First-principles data

## WN2 (P63/mmc), (11-20) surface, 8.8 Å film
GGA-PBE results
workfunction: 3.89 eV

## HfMoSi(0 0 1) surface (No. 62), 16.3 Å film
GGA-PBE results
workfunction: 4.33 eV

## AlCu(11-20) surface (No. 187), 9.7 Å film
DFT-LDA results
workfunction: 4.28 eV

## B1 hafnium nitride(0 0 1) surface, 6.8 Å film
r2SCAN meta-GGA results
workfunction: 2.17 eV
observed: HfN (Fm-3m): work function = 3.7 eV

## TaS2, neutral S-on-Ta antisite in a sheet, 36-atom cell
GGA-PBEsol results
workfunction: 5.22 eV

## cupric oxide (CuO) (No. 131), (1 0 1) face, 10.1 Å film
GGA-PBEsol results
workfunction: 5.50 eV
observed: CuO (tenorite, C2/c): work function = 5.3 eV

## BaCu2PAs(1 0 0) surface (No. 107), 4.1 Å film
DFT-LDA results
workfunction: 4.76 eV

## CrSi2 (P6422), (0001) surface, 12.6 Å film
GGA-PBEsol results
remark: doubtful
workfunction: 4.29 eV
observed: CrSi2 (C40, P6222): work function = 3.9 eV

## TiAl2 (Cmmm), (010) surface, 6.0 Å film
RPBE results
workfunction: 3.90 eV

## WMo2Si6(0 0 1) surface (No. 21), 19.9 Å film
DFT-LDA results
workfunction: 4.46 eV

## ordered Ta0.5Nb0.5C(11-20) surface (No. 187), 3.7 Å film
DFT-LDA results
remark: doubtful
workfunction: 4.35 eV

## NbAsP(1 0 0) surface (No. 12), 12.1 Å film
DFT-LDA results
workfunction: 4.75 eV

## Bi2In2As3Br3 (No. 8), 2D form, 3 layers
DFT-LDA results
remark: doubtful
workfunction: 5.32 eV

## zirconium carbosulfide MAX phase(11-20) surface, 5.1 Å film
GGA-PBE results
workfunction: 3.44 eV

## orthorhombic nickel germanide(0 0 1) surface (No. 62), 5.7 Å film
GGA-PBEsol results
workfunction: 4.39 eV

## ScVB2(0 1 0) surface (No. 11), 4.6 Å film
r²SCAN+rVV10 results
workfunction: 3.74 eV